Calculated properties

| formula | case | method | remark | result |
|---|---|---|---|---|
| otherwise H-covered Si(001)-2×1 | band of the antisymmetric B-H stretch of BH2 bonded to Ge and Si (one mode per cell) at the reacting site after the step BH3(g) → BH2* + H* (at the two atoms of one dimer (bare Si and bare Ge)), 2.4 nm² cell | rev-vdW-DF2 | the product may have lower forms | mean bond distance of the stretching bonds 1.211 angstrom |
| α-cristobalite SiO2(101) slab bearing 4.9 single silanols (≡Si-OH) per square nanometer of surface | band of the Si-O stretch of OH bonded to Si (mixed with the motion of the slab's own bonds; the higher in wavenumber of 2 such; one mode per cell) at the reacting site after the step O-H* + MoOCl4 → O-MoOCl3* + HCl, cell area 1.6 nm² | r2SCAN+rVV10 | the product may have lower forms | mean bond distance of the stretching bonds 1.619 angstrom; bond-projected interatomic force constant in Cartesian coordinates 28.4 eV/Å²; fraction of the band's vibrational character from the assigned motion 46 % |